Calculated properties

vdW-DF-cx predicts that 1T-tin(IV) selenide has an E_f of -0.34 eV/atom. In the lab, it shows a formation enthalpy of -121.34 kJ/mol. r²SCAN+rVV10 predicts that trigonal Sr₆Ca₂YO₉ in P-3m1 has an E_f of -3.08 eV/atom. r2SCAN gives tetragonal NdPdSb₂ in P4/nmm an E_f of -0.93 eV/atom. r2SCAN predicts that orthorhombic TmCoH₃ in Cmcm has an E_f of -0.57 eV/atom. r²SCAN+rVV10 predicts that orthorhombic Cd₄In₂SiAs₆ in P2₁2₁2₁ (spin-restricted) has an E_f of -0.13 eV/atom. r²SCAN+rVV10 predicts that LiCdIn3As4 in P-4m2 has an E_f of -0.40 eV/atom. r2SCAN gives InN in Pbam an E_f of -0.07 eV/atom. In the lab, InN (P63mc) shows a formation enthalpy of -4.8 kcal/mol, or -0.104 eV/atom (298 K). r2SCAN gives Ba3SnS in Cmcm an E_f of -1.33 eV/atom. PBEsol predicts that MgIr2P2 in P3221 has an E_f of -0.51 eV/atom. r2SCAN gives diamond (carbon) an E_f of 0.11 eV/atom. Measurements on it find a formation enthalpy of 1.9 kJ/mol (diamond, 298 K, calorimetry). r2SCAN predicts that rhombohedral CdSn₁₂Te₁₀S₃ in R3 has an E_f of -0.29 eV/atom. r2SCAN gives rhombohedral K₂Sb in R-3m (spin-restricted) an E_f of -0.56 eV/atom. rev-vdW-DF2 predicts that tetragonal KSrLa₃Te₁₀ in I4mm has an E_f of -1.22 eV/atom. r2SCAN gives Si2OS3 in P-31m an E_f of -1.28 eV/atom. r²SCAN+rVV10 gives orthorhombic K₂NaInP₂ in Ibam an E_f of -0.59 eV/atom. r2SCAN gives tetragonal hafnium orthosilicate (HfSiO₄) in I4₁/amd an E_f of -3.47 eV/atom. Experimentally, it has a formation enthalpy of -2050.6 kJ/mol (hafnon (zircon structure), 298 K, drop solution calorimetry). r2SCAN gives trigonal Ba₃Al₂Ge₄ in P31m an E_f of -0.56 eV/atom. HSE06 gives orthorhombic tungsten(VI) oxide (WO₃) in Iba2 an E_f of -2.08 eV/atom. In experiments on WO3 (yellow, P21/c), the formation enthalpy is -840 kJ/mol (298 K). r2SCAN gives triclinic CuVF₆ in P-1 an E_f of -2.66 eV/atom. r2SCAN predicts that tetragonal BeZnGe₂As₄ in I-42m has an E_f of -0.22 eV/atom. B3LYP gives orthorhombic Li₂Ti₃Pd₂AuInAl₂ in Imm2 an E_f of -0.62 eV/atom. r²SCAN+rVV10 gives Sc3Pd7Au2 in P4/mmm an E_f of -0.89 eV/atom. PBEsol gives MgPtBe2 in Cmcm an E_f of -0.38 eV/atom. r2SCAN gives trigonal Sc₆Co₅Cu₃Sn₆ in P3m1 an E_f of -0.48 eV/atom. r2SCAN gives orthorhombic LuSn₃ in Cmcm an E_f of -0.36 eV/atom. In the lab, LuSn3 (Pm-3m) shows a formation enthalpy of -156.5 kJ/mol, or -0.4055 eV/atom (e.m.f.). HSE06+D3 gives hexagonal mercury(I) iodide (HgI) in P6₃/mmc an E_f of -0.27 eV/atom. Measurements on Hg2I2 (D3_1 type, I4/mmm) find a formation enthalpy of -119.1 kJ/mol (298.15 K). PBEsol predicts that Nb2Tc2C3 in C2/m has an E_f of -0.29 eV/atom. r2SCAN gives AlBPN in R3m an E_f of -0.87 eV/atom. r2SCAN predicts that hexagonal PtTi₄N₃ in P6₃/mmc has an E_f of -1.68 eV/atom. r2SCAN gives tetragonal Sr₂LaNbN₄ in P-42₁c an E_f of -1.10 eV/atom. r2SCAN predicts that Ru3IrHgSb9Te3 in R3 has an E_f of -0.31 eV/atom. r²SCAN+rVV10 predicts that monoclinic La₃YSb₄Te₄ in Cm has an E_f of -1.44 eV/atom.